First-principles data

Within HSE, oxygen vacancy in amorphous mixed Ga–Zn oxide, metal ratio Ga:Zn = 1:2 (156-atom supercell, sample 4) (remark: a learned potential made the glass; not checked against measurements; the RPA puts such levels lower in energy) is found to have a transition level below conduction band (+2/0, between each charge's most stable site) of 0.07 eV.
wurtzite-type Al0.75Sc0.25N with gallium substituted on 25% of the cation sites (fully relaxed Al24Sc12Ga12N48 supercell, one special quasi-random structure) was studied in r2SCAN+rVV10, where its volume per cation site equals 22.96 Å³, its c/a ratio equals 1.570 and its mean internal parameter u equals 0.3873.
The ligand transfer F* + Si(CH3)4 → CH3* + SiF(CH3)3, which hands CH3 to a top Sc atom (originally bonded to 5 F) on 5-coordinated surface site of ScF3 (100) (surface unit cell of 1.62 nm²) was studied in HSE06-D3(BJ)//r2SCAN+rVV10 (remark: r2SCAN+rVV10 missed its lab check on barriers; the product has a lower form), where its overall barrier (largest rise from any state to a later one, desorption included) equals 2.49 eV.
Within r2SCAN+rVV10, wurtzite-type Al0.67Sc0.33N with gallium substituted on 8.33% of the cation sites ((0001) film, -1% biaxial strain, one Al28Sc16Ga4N48 SQS) (remark: not checked against measurements) is found to have a static permittivity perpendicular to c (at fixed strain) of 9.47 and a static permittivity along c (at fixed strain) of 12.32.
tetragonal-phase HfO2 with space group P42/nmc (pinned to the (111) surface mesh of the polar phase at 0% biaxial strain, own lowest-energy film orientation) was studied in r2SCAN+rVV10, where its density equals 10.601 g/cm³ and its effective polar phonon frequency equals 143 cm-1.
Within r²SCAN, a Hf atom (bonded to 6 O at 1.99 to 2.28 Å; 3.2 Å into the monoclinic HfO2(010) from the electrode's outer plane) in a stack of monoclinic HfO2(010) between Pt(111) electrodes (remark: one small model of the interface) is found to have a Bader charge of Hf (ground state) of 2.67 e and a gain of electrons on the atom with a core hole (in the bands within about 1 eV of the Fermi level) of 0.10.
Within LAK on r2SCAN geometries, an In atom (bonded to 6 O; 2.33 Å from the defect) at an O vacancy holding two H (charge +2; as one H on metal and a hydroxyl; the missing O was bonded to 1 In, 1 Ga and 2 Zn; nearest metals Ga at 1.8 Å, Zn at 2.1 Å, In at 2.3 Å, Zn at 2.5 Å and Zn at 3.3 Å) in amorphous InGaZnO4 (cooled at 270 K/ps) (remark: such values missed their lab check, which had only other elements; a learned potential made the glass) is found to have a quadrupole coupling C_Q of ¹¹⁵In of 187 MHz.
freestanding 1T-HfS2 monolayer with one Au adatom was studied in HSE (remark: a carrier spreads over the cell; such sites, shapes and spins missed their lab check), where its net spin moment (charge 0) equals 1 μB, its distance from the Au atom to its nearest neighbour, S (charge 0) equals 2.27 Å, its height of the Au atom above the sheet's outer atomic plane (charge 0) equals 0.77 Å and its Bader charge of the Au atom (charge 0) equals 0.08 e.